DFT results

When initially bare Au(111), after adsorbing 13.7 Cl per nm² (0.87 nm² cell) is calculated with r²SCAN+rVV10 (remark: a rebuilt layer, which a real surface needn't reach; from a provisional projection), the mean Cl-Au ICOHP (added Cl bonded to 1 Au) is -3.14 eV and the mean Cl-Au bond order ICOBI (added Cl bonded to 1 Au) is 0.56.